First-principles data

1. NaCaLuH6 [P-6], at 5 GPa: Hartree-Fock calculated energy band gap 11.25 eV
2. rock-salt GaTe [Fm-3m], +2.25% shear strain between [001] and [110]: r2SCAN meta-GGA mean nearest-neighbour (NN) spacing 2.930 Å, shortest bond length from Ga to its first coordination sphere 2.930 Å, longest Ga bond length in the first coordination shell 2.930 Å
3. Y6Cr2InN3 [C2/m]: HSE06 hybrid DFT (remark: not the ground state) cell volume per atom 20.7 Å3/atom
4. TiGaSi [Cmcm], -0.8% uniaxial strain along [010]: CHGNet 0.3.0 (machine-learned potential) lowest q = 0 optical phonon frequency ν_opt (minus sign if imaginary) 66.93 cm^-1
5. Ca2RhSi [Amm2]: DFT (PBEsol) (remark: without LO-TO splitting) highest-frequency Γ mode without LO–TO splitting 391 cm^-1
6. In4Al3As2Sb5 [R3m], +3% uniaxial strain along [0001], other dimensions held: optB88-vdW calculated energy band gap 0.00 eV
7. SrMg2P2 [P-3m1], +1.6% uniaxial strain along [0001]: r2SCAN meta-GGA (remark: without LO-TO splitting) highest-frequency Γ mode without LO–TO splitting 314 cm^-1
8. FeIr7 [Fm-3m], at 10 GPa: HISS (remark: not the ground state; doubtful) DOS within ~0.2 eV of EF 0.548 states/eV per atom